Calculated properties

- V solute at the Σ5(210)[001] STGB in bcc Mo, A = 0.89 nm² per solute: r²SCAN (remark: not checked against measurements; the fracture surfaces are metastable) solute energy at the fracture surface, left in place after cleavage, relative to substitutional solution in bulk Mo (negative = segregates) -0.02 eV
- Au at the coincidence interface of Mo(001) with TiN(001), one solute atom per 0.79 nm², matched at 8:9 surface cells, rotated by 45°, TiN strained by -0.7% and -0.7%: r²SCAN (remark: not checked against measurements; an idealized interface, with no sites tried inside the TiN) solute segregation energy to the free Mo fracture surface relative to a substitutional site in bulk Mo (negative if bound) -2.42 eV
- silver at the coincidence-lattice interface between the (110) face of Mo and the (0001) face of Ti, area per solute 1.05 nm², surface cell ratio 15:14, relative rotation 0.4°, residual Ti strain 1.4% / -0.6%: r²SCAN (remark: not checked against measurements; an idealized interface, with no sites tried inside the Ti; the partner has distorted; a lower, rearranged form isn't counted; the host has moments that may be an artifact) solute segregation energy to the free Mo fracture surface relative to a substitutional site in bulk Mo (negative if bound) -1.66 eV